DFT results

According to r2SCAN, a neutral Nb vacancy in Nb2CAs MAX phase in P63/mmc (32-atom cell, from the pure elements) has a formation energy E_f of 3.22 eV.
According to PBE, ReK2I3Cl3 in Fmm2 has a formation energy per atom of -1.03 eV per atom.
At the PBEsol level, the (11-20) face of ordered GaP0.25As0.75 in R3m (thickness t = 8.0 Å) shows an ionization potential (IP) of 5.01 eV.
According to r2SCAN, SnSb2S2Te2 in R-3m has a lattice parameter a of 4.161 angstrom, a c of 38.05 angstrom, a volumetric mass density of 5.952 g cm⁻³, an average distance from each atom to its closest neighbor of 2.911 angstrom and a min. internuclear distance of 2.839 angstrom.